At the r²SCAN+SOC level, NaFrPo in P4/nmm shows a valence spin splitting of 0.00 meV, a valence spin splitting coefficient α of 0.00 eV Å, a conduction spin splitting of 0.00 meV and a conduction spin splitting coefficient α of 0.00 eV Å.
According to r²SCAN+SOC, Bi4Sc2Ba3 in C2/m has a valence spin splitting of 0.00 meV, a valence spin splitting coefficient α of 0.00 eV Å, a conduction spin splitting of 0.00 meV and a conduction spin splitting coefficient α of 0.00 eV Å.
At the r²SCAN+SOC level, KThP3O10 in P212121 shows a valence spin splitting of 3 meV and a conduction spin splitting of 6 meV.
At the r²SCAN+SOC level, Hf2ON2 in P1 shows a valence spin splitting of 14 meV, a valence spin splitting coefficient α of 0.14 eV Å, a conduction spin splitting of 0.00 meV and a conduction spin splitting coefficient α of 0.07 eV Å.